DFT results

We ran MACE-MPA-0 (machine-learned potential) on the neutral $\mathrm{V_{Ni}}$ defect in NiTiSi$_4$ (space group R$\bar{3}$m) (24-atom cell, from the pure elements) and found that its energy of formation is 1.86 eV.
When a neutral I vacancy (site 4 of 6) in Pb2ClI3 (space group P3m1) (36-atom cell, from the pure elements) is calculated with LDA (remark: doubtful: it includes the strain energy of another functional's geometry), the energy of formation is 2.83 eV.
We ran PBE on a neutral C vacancy in C (space group I41/amd) (under -1% of biaxial strain in the (001) plane, 32-atom cell, from the pure elements) (remark: doubtful: it includes the strain energy of another functional's geometry) and found that its energy of formation is 6.44 eV. In experiments on C (graphite, P63/mmc), the vacancy formation energy is 7 eV (experimental estimate).
When the neutral $\mathrm{Sb_{Al}}$ defect in ordered In$_{0.5}$Al$_{0.5}$As$_{0.5}$Sb$_{0.5}$ (space group Pmm2) (32-atom cell, from the pure elements) is calculated with PBEsol+D3 (remark: doubtful: it includes the strain energy of another functional's geometry), the energy of formation is 1.42 eV.
We ran PET-OMat-S+D3(BJ) (machine-learned potential) on the neutral $\mathrm{N_{i}}$ defect in ordered Sc$_{0.5}$Al$_{0.5}$N (space group P4/mmm) (32-atom cell, from the pure elements) and found that its energy of formation is 1.32 eV.
We ran PBEsol on a neutral Hf vacancy (6-fold site) in Hf3N4 (space group Fd-3m) (28-atom cell, N-rich) (remark: doubtful) and found that its energy of formation is 7.58 eV.
We ran LDA on the neutral $\mathrm{V_{Na}}$ defect in NaHS (space group P2$_1$/m) (36-atom cell, from the pure elements) (remark: doubtful: it includes the strain energy of another functional's geometry) and found that its energy of formation is 3.37 eV.
We ran SevenNet-l3i5 (machine-learned potential) on the neutral $\mathrm{V_{Sb}}$ defect (6-fold site) in Sb$_2$Te$_3$ (space group Pnma) (40-atom cell, Sb-rich) (remark: doubtful: it includes the strain energy of another functional's geometry) and found that its energy of formation is 0.78 eV.
When the neutral $\mathrm{V_{Ga}}$ defect (site 1 of 5) in AlGa$_5$P$_6$ (space group P3m1) (48-atom cell, from the pure elements) is calculated with PBE (remark: doubtful), the energy of formation is 4.09 eV.
We ran r2SCAN+D3(BJ)-ATM on a neutral Si vacancy (next to 4 Ge) in Si2CGe (space group P3m1) (32-atom cell, from the pure elements) (remark: doubtful) and found that its energy of formation is -0.89 eV.
When the neutral $\mathrm{Zn_{Mg}}$ defect (6-fold site) in ordered Mg$_{0.5}$Zn$_{0.5}$ (space group P6$_3$/mmc) (36-atom cell, Zn-rich) is calculated with MACE-MPA-0 (machine-learned potential), the energy of formation is -0.41 eV.
When the neutral $\mathrm{V_{Li}}$ defect in α-AlLiO$_2$ (space group R$\bar{3}$m) (64-atom cell, from the pure elements) is calculated with PBE (remark: doubtful: it includes the strain energy of another functional's geometry), the energy of formation is 5.01 eV.
When the neutral $\mathrm{C_{i}}$ defect in α-Zr (space group P6$_3$/mmc) (36-atom cell, from the pure elements) is calculated with rSCAN (remark: doubtful: it includes the strain energy of another functional's geometry), the energy of formation is -1.80 eV.
We ran MACE-MPA-0 (machine-learned potential) on the neutral $\mathrm{V_{O}}$ defect (next to 2 Ge and 1 Si) in ordered Ge$_{0.5}$Si$_{0.5}$O$_2$ (space group Cmmm) (24-atom cell, from the pure elements) and found that its energy of formation is 5.09 eV.
We ran MACE-MPA-0+D3(BJ) (machine-learned potential) on the neutral $\mathrm{V_{N}}$ defect (site 1 of 3) in ordered Sc$_{0.6}$Al$_{0.4}$N (space group C2/m) (30-atom cell, from the pure elements) and found that its energy of formation is 3.62 eV.
We ran r2SCAN on the neutral $\mathrm{V_{Na}}$ defect in ordered Na$_3$OBr$_{0.5}$Cl$_{0.5}$ (space group Fm$\bar{3}$m) (40-atom cell, from the pure elements) and found that its energy of formation is 2.98 eV.
We ran PBE on the neutral $\mathrm{Nb_{Mo}}$ defect in MoNbCN (space group P3m1) (36-atom cell, from the pure elements) and found that its energy of formation is -0.68 eV.
We ran r2SCAN on the neutral $\mathrm{Al_{In}}$ defect in AlInScN$_3$ (space group P3m1) (24-atom cell, from the pure elements) (remark: doubtful: it includes the strain energy of another functional's geometry) and found that its energy of formation is -2.32 eV.
We ran PBEsol on the neutral $\mathrm{Al_{Ta}}$ defect in Al$_5$TaTi$_2$ (space group P4/mmm) (32-atom cell, from the pure elements) and found that its energy of formation is -0.05 eV.
When the neutral $\mathrm{Al_{i}}$ defect in purple plague (Al$_2$Au) (24-atom cell, Au-rich) is calculated with PBEsol, the energy of formation is 1.98 eV.
When the neutral $\mathrm{F_{i}}$ defect in hexagonal-diamond Ge (space group P6$_3$/mmc) (48-atom cell, from the pure elements) is calculated with vdW-DF-cx (remark: doubtful: it includes the strain energy of another functional's geometry), the energy of formation is -2.57 eV.
When the neutral $\mathrm{Ge_{C}}$ defect (site 1 of 3) in Ge$_2$Si$_7$C$_3$ (space group Cm) (36-atom cell, from the pure elements) is calculated with r2SCAN, the energy of formation is -0.99 eV.
When a neutral Ba vacancy in BaMn2As2 (space group I4/mmm) (25-atom cell, from the pure elements) is calculated with PET-OMat-S (machine-learned potential), the energy of formation is 2.13 eV.
We ran rSCAN on the neutral $\mathrm{O_{i}}$ defect in ordered Mo$_{0.5}$W$_{0.5}$S$_2$ (space group P$\bar{6}$m2) (24-atom cell, from the pure elements) (remark: doubtful: it includes the strain energy of another functional's geometry) and found that its energy of formation is 1.78 eV.
We ran PBE on a neutral Ca vacancy in CaCN2 (space group R-3m) (32-atom cell, from the pure elements) and found that its energy of formation is 7.72 eV.
We ran PET-OMat-S (machine-learned potential) on the neutral $\mathrm{V_{N}}$ defect (next to 4 Al and 2 Sc) in AlSc$_2$N$_3$ (space group I4/mmm) (30-atom cell, from the pure elements) and found that its energy of formation is 2.97 eV.
When the neutral $\mathrm{V_{Sc}}$ defect (8-fold site) in Sc$_5$Si$_3$ (space group P6$_3$/mcm) (32-atom cell, Sc-rich) is calculated with PBEsol, the energy of formation is 2.90 eV.
When the neutral $\mathrm{V_{Se}}$ defect in ordered MoSSe$_{0.5}$Te$_{0.5}$ (space group P3m1) (24-atom cell, from the pure elements) is calculated with PBE+D3(BJ), the energy of formation is 2.96 eV.
We ran PBE on the neutral $\mathrm{Li_{Rh}}$ defect (14-fold site) in BiRh$_4$ZrLi$_2$ (space group R$\bar{3}$m) (32-atom cell, from the pure elements) and found that its energy of formation is 0.35 eV.
When the neutral $\mathrm{P_{As}}$ defect (next to 1 Al and 3 Ga) in ordered Ga$_{0.75}$Al$_{0.25}$P$_{0.25}$As$_{0.75}$ (space group R3m) (32-atom cell, from the pure elements) is calculated with PBEsol, the energy of formation is -0.18 eV.
When the neutral $\mathrm{S_{Se}}$ defect in Sn$_3$S$_2$Se (space group P$\bar{3}$m1) (24-atom cell, from the pure elements) is calculated with LDA (remark: doubtful), the energy of formation is -0.16 eV.
We ran WC on a neutral O vacancy (site 2 of 2) in SnSiO4 (space group C2221) (24-atom cell, from the pure elements) (remark: doubtful: it includes the strain energy of another functional's geometry) and found that its energy of formation is 3.42 eV.